First-principles data

According to r2SCAN+D3(BJ), Ga₂SiSe [I4̄2d] has a m_e* of 0.19 m0.
At the evGW@r2SCAN level, MnS₆F₂ [C2/m] ((110)-layered antiferromagnetic order) shows a calculated electronic band gap of 3.67 eV.
At the PBEsol level, ZnHg₄Se₂Te₃ [R3m] ([0001]–[11̄00] shear strain: +4.5%) shows a strain energy E_s of 2.622 meV/atom and a shearing stress of 0.601 GPa.
According to r2SCAN, SnPbMgTe₃ [P3m1] (remark: doubtful) has a m_e* of 0.22 m0.
According to HSE12, InTi₄As₃ [P6₃/mmc] ((112̄0) in-plane biaxial strain of +3%) has an average DOS within approximately ±0.4 eV of the Fermi level of 0.392 states/eV per atom.
At the r2SCAN+D3(BJ) level, WNbS₄ [P2/m] shows a refractive index at 193 nm of 2.412 and an imaginary part of the refractive index at 193 nm of 2.137.
At the vdW-DF-C09 level, SnNi3S4 [P-43m] (remark: without LO-TO splitting) shows a top zone-centre optical mode of 329 cm-1.
At the OFR2 level, Ga2GeN [P63/mmc] shows a formation enthalpy of 0.15 eV/atom.
According to HSE06, Pb₄Ni₄Y₃ [Immm] (using the Y₃Ni₄Ge₄ cell parameters) has a calculated electronic band gap of 0.00 eV.
According to PBEsol, CoNiSn [F-43m] (remark: not the ground state) has a volumetric mass density of 8.546 g/cm³, an average distance from each atom to its closest neighbor of 2.461 Å, a unit cell dimension a of 5.684 Å and a mean distance d_avg of the 4 nearest atoms from the Co site of 2.461 Å.
According to PBEsol, BaSr2SnO [P4/mmm] has an elastic tensor component C44 of 30.85 GPa, a Voigt-Reuss-Hill Poisson ratio ν_VRH of 0.207, a polycrystalline longitudinal elastic wave velocity v_l of 4.145 km s⁻¹, a transverse sound velocity v_t of the polycrystalline aggregate of 2.520 km s⁻¹ and a θ_D from elastic constants of 272.2 K.
According to TASK, RhAuGeS₄ [Imma] ((100) in-plane biaxial strain of -1.5%) has a calculated direct gap E_g,dir of 1.296 eV.